{"compound": "hydroxylated monoclinic ZrO2(-111), with 4.5 bridging OH per nm²", "system": "surface Zr atom (bonded to 8 O; 1.9 Å below the adsorbate-free surface's top heavy atom) beside reacted SiH2Cl2 (split into SiH2 (on O) and 2 × Cl (on Zr)), coverage 0.75 per nm²", "method": "HSE06 ΔSCF on r2SCAN+rVV10 geometries", "remark": "its lab check passed, but had no case like this; other products may be lower; less sure for a transition metal in a compound", "Zr 3d5/2 relative binding energy (substrate line set to zero) [eV]": 0.08}